## OsSbO4 (P21/m)
r²SCAN results
ΔEf: -1.17 eV atom⁻¹

## monoclinic AgGaSiO5 (#7)
r²SCAN results
ΔEf: -1.76 eV atom⁻¹

## BaLaFe3O7 (Cmm2)
r2SCAN+U results
ΔEf: -2.41 eV atom⁻¹

## monoclinic Ti2GeO5 (#14)
r2SCAN+U results
ΔEf: -2.79 eV atom⁻¹

## hexagonal ZnSiO2 (#187)
r²SCAN results
ΔEf: -2.23 eV atom⁻¹

## monoclinic BiCd2Cl7 (#4)
rev-vdW-DF2 results
ΔEf: -1.14 eV atom⁻¹

## Be4P2S (P42/nmc)
r2SCAN+rVV10 results
ΔEf: -0.58 eV atom⁻¹

## Pd5Ag2Si3 (P4/mmm)
r²SCAN results
ΔEf: -0.37 eV atom⁻¹

## orthorhombic Sr3NiO4 (#47)
r2SCAN+U results
ΔEf: -2.53 eV atom⁻¹

## ZrTiVMn3 (P4mm)
r²SCAN results
ΔEf: -0.12 eV atom⁻¹

## tetragonal MnCo2Ir (#99)
r²SCAN results
ΔEf: -0.15 eV atom⁻¹

## monoclinic CoPt2Te4 (#12)
r2SCAN+rVV10 results
ΔEf: -0.24 eV atom⁻¹

## tetragonal FeTiO3F (#76)
r2SCAN+U results
ΔEf: -2.69 eV atom⁻¹

## NiCr3O6 (C2/m)
r2SCAN+U results
ΔEf: -1.95 eV atom⁻¹

## monoclinic Sr2SnC3 (#12)
r2SCAN+rVV10 results
ΔEf: -0.40 eV atom⁻¹

## Ge2Se5 (C2)
r2SCAN+rVV10 results
ΔEf: -0.24 eV atom⁻¹

## rhombohedral dibismuth tritelluride (#166)
rev-vdW-DF2 results
ΔEf: -0.22 eV atom⁻¹
expt.: formation enthalpy = -78.7 kJ/mol (hexagonal, 298 K)

## orthorhombic YNiSn (#62)
r²SCAN results
ΔEf: -0.71 eV atom⁻¹

## monoclinic ordered Zr0.5Ti0.5O2 (#13)
r2SCAN+U results
ΔEf: -3.56 eV atom⁻¹
expt.: ZrTiO4 (Pbcn): formation enthalpy = -2024.1 kJ/mol (298 K)

## orthorhombic Ca6La4Fe4Nb4As3PN12S2 (#38)
PBEsol results
ΔEf: -1.26 eV atom⁻¹

## rhombohedral Mg4VO5 (#166)
r2SCAN+U results
ΔEf: -2.86 eV atom⁻¹

## orthorhombic GeSe2S (#19)
r²SCAN results
ΔEf: -0.21 eV atom⁻¹

## tetragonal AsTeO4Br (#139)
r2SCAN+rVV10 results
ΔEf: -1.00 eV atom⁻¹

## orthorhombic Pd2S (#53)
r2SCAN+rVV10 results
ΔEf: -0.29 eV atom⁻¹